Calculated properties

La on Ca's site in CaGeO3 (space group I41/a) (site 8e at 0 0.25 0.37) was studied in r2SCAN with HSE06 band edges, where its unpaired-spin count for q = +1 equals 0.00, its unpaired-spin count for q = 0 equals 1 and its unpaired-spin count for q = -1 equals 0.00.

Within r²SCAN, orthorhombic IrSc2BiO8 (100) (space group No. 65) (terminated by O over O) is found to have a surface energy of 1.32 J/m².

The O vacancy in cerussite (lead(II) carbonate) (8d: 0.09, 0.04, 0.82) was studied in r2SCAN with HSE06 band edges (remark: further charges may be stable), where its (2+/0) thermodynamic transition level above the valence band edge equals 2.55 eV and its (2+/0) thermodynamic transition level below the conduction band edge equals 2.08 eV.

Within r2SCAN with HSE06 band edges, a Tm-for-Cu substitution in chalcopyrite copper gallium disulfide (at the chemical potential limit most favorable to the defect) (remark: further charges may be stable) is found to have an E_form (EF at midgap) of 2.73 eV.